First-principles data

Formula	Space group	System	Theory	Result
zirconium silicide (Zr2Si)	I4/mcm	(312) slab	r2SCAN+rVV10	surface energy 2.35 J/m2
Pd8GaSn2	P4/mmm	(112) surface	DFT (r2SCAN)	surface energy 1.34 J/m2
spinel Hf3N4	-	-	DFT (r2SCAN)	formation energy -1.86 eV/atom
Ba2Rh3Sn	R-3m	-	Meep, on r2SCAN+rVV10	wire-grid extinction ratio at 193 nm 14.7 dB; wire-grid transmittance at 193 nm 25 %